MgAs4 (space group P41212)
functional: r²SCAN with HSE06 band edges
p-type Fermi-level pinning energy relative to the valence band maximum: -0.52 eV
n-type doping limit below the CBM: -0.16 eV

RbDyO2 (space group R-3m), Cl on O's site
functional: HSE06
remark: 4f levels left out
charge-state transition level (+/0) referenced to the VBM: 5.04 eV
charge-state transition level (+/0) under the CBM: 0.04 eV

Si2N2O (space group Cmc21), N on O's site next to interstitial H
functional: r2SCAN
complex binding energy ((N_O-H_i)^+ from N_O^0 + H_i^+, positive if bound): 0.12 eV
complex binding energy ((N_O-H_i)^0 from N_O^- + H_i^+, positive if bound): 2.83 eV
complex binding energy ((N_O-H_i)^2- from N_O^- + H_i^-, positive if bound): -0.54 eV

weberite-type Y3TaO7 (space group C2221), N at the O position (N_O), site 4b, x/a = 0, y/b = 0.43, z/c = 0.25
functional: r²SCAN with HSE06 band edges
unpaired-spin count for q = +3: 0.00
unpaired-spin count for q = +2: 1
unpaired-spin count for q = +1: 0.00
unpaired-spin count for q = -1: 0.00